DFT results

| Compound | Functional | Remark | Result |
|---|---|---|---|
| SiHBr* dissociation to SiH* and Br* on Mo/Si-terminated t-MoSi2(110) | harmonic transition-state theory on r2SCAN+rVV10//rev-vdW-DF2 | the same calculation in rev-vdW-DF2 missed its lab check on barriers | decadic logarithm of the forward rate coefficient in s⁻¹ at 200 °C 9.0; decadic logarithm of the forward rate coefficient in s⁻¹ at 300 °C 9.7; decadic logarithm of the forward rate coefficient in s⁻¹ at 400 °C 10.2; log10 of the reverse reaction rate per site in s⁻¹ at unit coverages and 300 °C 5.7 |
| the reaction SiF(CH3)2* → Si(CH3)2* + F* on Mo(110) | harmonic transition-state theory on rev-vdW-DF2 | this method missed its lab check on barriers | decadic logarithm of the forward rate coefficient in s⁻¹ at 200 °C 8.0; decadic logarithm of the forward rate coefficient in s⁻¹ at 300 °C 8.9; decadic logarithm of the forward rate coefficient in s⁻¹ at 400 °C 9.6; log10 of the reverse reaction rate per site in s⁻¹ at unit coverages and 300 °C 8.9 |
| the reaction CH3CH2OH* + Cl* → CH3CH2O* + HCl* on W(110) | harmonic transition-state theory on optB88-vdW//rev-vdW-DF2 | the same calculation in rev-vdW-DF2 missed its lab check on barriers; a lower path, on which other bonds change too, may exist | log10 of the forward rate coefficient in s⁻¹ per surface site at 200 °C, for unit coverages of the reactants 1.4; log10 of the forward rate coefficient in s⁻¹ per surface site at 300 °C, for unit coverages of the reactants 3.7; log10 of the forward rate coefficient in s⁻¹ per surface site at 400 °C, for unit coverages of the reactants 5.2; log10 of the reverse reaction rate per site in s⁻¹ at unit coverages and 300 °C 9.1 |
| Rh(CH2CHCH2)2* dissociation into Rh(CH2CHCH2)* and CH2CHCH2* on Rh(211) | harmonic transition-state theory on rev-vdW-DF2 | this method missed its lab check on barriers | decadic logarithm of the forward rate coefficient in s⁻¹ at 200 °C 12.9; decadic logarithm of the forward rate coefficient in s⁻¹ at 300 °C 12.9; decadic logarithm of the forward rate coefficient in s⁻¹ at 400 °C 13.0; log10 of the reverse reaction rate per site in s⁻¹ at unit coverages and 300 °C 7.3 |
| reaction CH3NH* → CH3* + NH* on Si/Ti-terminated C54-TiSi2(131) (axes a < b < c) | harmonic transition-state theory on rev-vdW-DF2 | this method missed its lab check on barriers | decadic logarithm of the forward rate coefficient in s⁻¹ at 200 °C 1.1; decadic logarithm of the forward rate coefficient in s⁻¹ at 300 °C 3.2; decadic logarithm of the forward rate coefficient in s⁻¹ at 400 °C 4.7; log10 of the reverse reaction rate per site in s⁻¹ at unit coverages and 300 °C -5.4 |
| surface reaction CH3C(C)CHC(CH2)CH2* + O* ⟶ CH3C(C)CC(CH2)CH2* + OH* on the Ru(10-15) slab | harmonic transition-state theory on r2SCAN+rVV10//rev-vdW-DF2 | the same calculation in rev-vdW-DF2 missed its lab check on barriers | log10 of the forward rate coefficient in s⁻¹ per surface site at 200 °C, for unit coverages of the reactants -3.5; log10 of the forward rate coefficient in s⁻¹ per surface site at 300 °C, for unit coverages of the reactants -0.5; log10 of the forward rate coefficient in s⁻¹ per surface site at 400 °C, for unit coverages of the reactants 1.6; log10 of the reverse reaction rate per site in s⁻¹ at unit coverages and 300 °C 2.6 |
| reaction Ir(EtCp)(CO)* → Ir(CO)* + (EtCp)* on Ir(111) | harmonic transition-state theory on optB88-vdW//rev-vdW-DF2 | the same calculation in rev-vdW-DF2 missed its lab check on barriers | decadic logarithm of the forward rate coefficient in s⁻¹ at 200 °C 4.8; decadic logarithm of the forward rate coefficient in s⁻¹ at 300 °C 6.1; decadic logarithm of the forward rate coefficient in s⁻¹ at 400 °C 7.0; log10 of the reverse reaction rate per site in s⁻¹ at unit coverages and 300 °C 9.2 |
| CH2N* → HCN* + H* on the Si-terminated Mo3Si(110) surface | harmonic transition-state theory on r2SCAN+rVV10//rev-vdW-DF2 | the same calculation in rev-vdW-DF2 missed its lab check on barriers | decadic logarithm of the forward rate coefficient in s⁻¹ at 200 °C 2.2; decadic logarithm of the forward rate coefficient in s⁻¹ at 300 °C 4.1; decadic logarithm of the forward rate coefficient in s⁻¹ at 400 °C 5.5; log10 of the reverse reaction rate per site in s⁻¹ at unit coverages and 300 °C 8.5 |
| surface dissociation step SiHCl* + * → SiCl* + H* on Co/Si-terminated CoSi2(110) | harmonic transition-state theory on optB88-vdW//rev-vdW-DF2 | the same calculation in rev-vdW-DF2 missed its lab check on barriers | decadic logarithm of the forward rate coefficient in s⁻¹ at 200 °C 11.8; decadic logarithm of the forward rate coefficient in s⁻¹ at 300 °C 12.0; decadic logarithm of the forward rate coefficient in s⁻¹ at 400 °C 12.2; log10 of the reverse reaction rate per site in s⁻¹ at unit coverages and 300 °C 9.4 |
| dissociation of adsorbed SiH3CH3 into adsorbed CH3 and SiH3 on Si-terminated ZrSi2(021) (lattice parameters c < a < b) | harmonic transition-state theory on optB88-vdW//rev-vdW-DF2 | the same calculation in rev-vdW-DF2 missed its lab check on barriers | decadic logarithm of the forward rate coefficient in s⁻¹ at 200 °C -0.1; decadic logarithm of the forward rate coefficient in s⁻¹ at 300 °C 1.9; decadic logarithm of the forward rate coefficient in s⁻¹ at 400 °C 3.3; log10 of the reverse reaction rate per site in s⁻¹ at unit coverages and 300 °C -7.5; log10 of the reaction probability per gas-surface collision at 300 °C -9.5 |
| the reaction CpH* → (Cp)* + H* on Al-terminated θ-CuAl2(001) | harmonic transition-state theory on RPBE//rev-vdW-DF2 | - | decadic logarithm of the forward rate coefficient in s⁻¹ at 200 °C 4.1; decadic logarithm of the forward rate coefficient in s⁻¹ at 300 °C 5.7; decadic logarithm of the forward rate coefficient in s⁻¹ at 400 °C 6.9; log10 of the reverse reaction rate per site in s⁻¹ at unit coverages and 300 °C 6.0; log10 of the reaction probability per gas-surface collision at 300 °C -7.2 |